* MgYIn$_2$O (P4/mmm): PBEsol electronic density of states near the Fermi level (within about 0.4 eV) 0.457 states/eV per atom, highest phonon frequency at q = 0 for the cell used in the calculation 386.9 cm-1
* Ti$_4$Ta$_4$CrMo (P$\bar{1}$): PBEsol electronic density of states near the Fermi level (within about 0.4 eV) 1.279 states/eV per atom, Voigt–Reuss–Hill shear modulus 55.66 GPa, E$_{Hill}$ 150.6 GPa, highest phonon frequency at q = 0 for the cell used in the calculation 250.8 cm-1, enthalpy of mixing ΔH$_{mix}$ from the C2/m end members Ti$_2$Ta$_2$Mo and Ti$_2$Ta$_2$Cr 5.293 meV atom⁻¹, Poisson's ratio (Voigt–Reuss–Hill average) 0.353
* Nb6PtAu (Pm-3): r2SCAN electronic density of states near the Fermi level (within about 0.4 eV) 1.049 states/eV per atom, Voigt–Reuss–Hill shear modulus 82.75 GPa, E$_{Hill}$ 219.1 GPa, highest phonon frequency at q = 0 for the cell used in the calculation 266.4 cm-1, enthalpy of mixing ΔH$_{mix}$ from the Pm$\bar{3}$n end members Nb$_3$Pt and Nb$_3$Au -3.522 meV atom⁻¹, Poisson's ratio (Voigt–Reuss–Hill average) 0.324
* Ta4ZrNb (P2/m): optB88-vdW electronic density of states near the Fermi level (within about 0.4 eV) 1.400 states/eV per atom
* Sc$_4$BiSb$_3$Se$_4$ (I4mm): HISS electronic density of states near the Fermi level (within about 0.4 eV) 0.347 states/eV per atom
* Rh6CuNiAl4 (I4/mmm), -2.25% biaxial strain in the (100) plane, other dimensions held: PBEsol electronic density of states near the Fermi level (within about 0.4 eV) 0.674 states/eV per atom, spin polarization near the Fermi level -24.07 %, highest spin moment of any atom 0.862 μ_B, strain-induced change in total energy 22.55 meV atom⁻¹, mean biaxial stress (tension positive) -13.24 GPa
* cadmium monoxide (Fm$\bar{3}$m): vdW-DF electronic density of states near the Fermi level (within about 0.4 eV) 0.386 states/eV per atom
* Ga$_3$Al$_3$N$_2$Sb$_4$ (P3m1): TASK electronic density of states near the Fermi level (within about 0.4 eV) 0.149 states/eV per atom
* LaLuNi$_6$Cu$_4$ (P6/mmm): LDA (VWN) electronic density of states near the Fermi level (within about 0.4 eV) 0.776 states/eV per atom
* Y3NiAl4 (Im-3m): BEEF-vdW electronic density of states near the Fermi level (within about 0.4 eV) 0.792 states/eV per atom, Voigt–Reuss–Hill shear modulus 24.38 GPa, E$_{Hill}$ 65.30 GPa, highest phonon frequency at q = 0 for the cell used in the calculation 305.1 cm-1, Poisson's ratio (Voigt–Reuss–Hill average) 0.339
* Sc9HfZr2 (Immm): vdW-DF-C09 electronic density of states near the Fermi level (within about 0.4 eV) 1.561 states/eV per atom
* Ga2AlSbAs2 (C222): PBEsol electronic density of states near the Fermi level (within about 0.4 eV) 0.350 states/eV per atom, highest phonon frequency at q = 0 for the cell used in the calculation 276.5 cm-1
* Hf$_2$TiIr$_9$ (P$\bar{3}$m1): r2SCAN electronic density of states near the Fermi level (within about 0.4 eV) 0.678 states/eV per atom, Voigt–Reuss–Hill shear modulus 169.7 GPa, E$_{Hill}$ 430.4 GPa, highest phonon frequency at q = 0 for the cell used in the calculation 238.7 cm-1, enthalpy of mixing ΔH$_{mix}$ from the Pm$\bar{3}$m end members TiIr$_3$ and HfIr$_3$ 8.534 meV atom⁻¹, Poisson's ratio (Voigt–Reuss–Hill average) 0.268
* MgTaN$_2$ (R$\bar{3}$m): r²SCAN+SOC electronic density of states near the Fermi level (within about 0.4 eV) 0.273 states/eV per atom
* TaNb$_4$ (P$\bar{1}$): r2SCAN electronic density of states near the Fermi level (within about 0.4 eV) 1.361 states/eV per atom, highest phonon frequency at q = 0 for the cell used in the calculation 190.9 cm-1
* MgZnCdGe$_3$As$_6$ (P1): MS1 electronic density of states near the Fermi level (within about 0.4 eV) 0.128 states/eV per atom
* Mn6GaSn2Si3 (Cmmm): PBEsol electronic density of states near the Fermi level (within about 0.4 eV) 0.897 states/eV per atom, spin polarization near the Fermi level -46.59 %, highest spin moment of any atom 1.631 μ_B
* TaTiB$_4$ (Pmmm), superlattice with a 1 + 1 repeat: rSCAN electronic density of states near the Fermi level (within about 0.4 eV) 0.234 states/eV per atom
* TaW$_4$ (P$\bar{1}$): PBEsol electronic density of states near the Fermi level (within about 0.4 eV) 0.396 states/eV per atom, highest phonon frequency at q = 0 for the cell used in the calculation 227.1 cm-1
* Mg$_4$Sc$_4$CoNi (Cmmm): PBEsol+SOC electronic density of states near the Fermi level (within about 0.4 eV) 0.713 states/eV per atom, highest spin moment of any atom 0.376 μ_B, largest single-atom μ$_{orb}$ (magnitude) 0.025 μ_B
* omega-phase titanium: SCAN electronic density of states near the Fermi level (within about 0.4 eV) 1.046 states/eV per atom
* NbW4MoC6 (P-6m2): r2SCAN electronic density of states near the Fermi level (within about 0.4 eV) 0.257 states/eV per atom
* copper(II) sulphide (P6$_3$mc): LDA electronic density of states near the Fermi level (within about 0.4 eV) 0.724 states/eV per atom
* Ga$_2$AlNAs$_2$ (Cm): HSE06 electronic density of states near the Fermi level (within about 0.4 eV) 0.054 states/eV per atom
* LaPdGa (Imm2): HISS electronic density of states near the Fermi level (within about 0.4 eV) 0.498 states/eV per atom
* Fe$_8$B$_3$C (P422): OFR2 electronic density of states near the Fermi level (within about 0.4 eV) 0.651 states/eV per atom, spin polarization near the Fermi level -26.25 %, highest spin moment of any atom 2.084 μ_B
* HfZr$_3$Ga$_4$Sb$_4$ (I4mm): r2SCAN electronic density of states near the Fermi level (within about 0.4 eV) 0.603 states/eV per atom
* Hf$_2$InN$_2$ (P2/m): LDA electronic density of states near the Fermi level (within about 0.4 eV) 0.283 states/eV per atom
* Fe$_2$Al (I4/mmm): r2SCAN (remark: doubtful: it relaxed to a cell whose proportions differ from the given one's by over 8%) electronic density of states near the Fermi level (within about 0.4 eV) 0.476 states/eV per atom, spin polarization near the Fermi level -30.95 %, highest spin moment of any atom 2.627 μ_B
* Ga$_2$PN (P4/mmm): r²SCAN+rVV10 electronic density of states near the Fermi level (within about 0.4 eV) 0.355 states/eV per atom
* aluminium diboride (P6/mmm): PBEsol electronic density of states near the Fermi level (within about 0.4 eV) 0.124 states/eV per atom, Voigt–Reuss–Hill shear modulus 125.5 GPa, E$_{Hill}$ 308.5 GPa, single-crystal elastic constant C11 567.0 GPa, single-crystal elastic constant C12 98.07 GPa, single-crystal elastic constant C13 5.25 GPa [measured: Young's modulus = 412 GPa]
* Zr$_4$In (I4/m): r²SCAN-L electronic density of states near the Fermi level (within about 0.4 eV) 1.148 states/eV per atom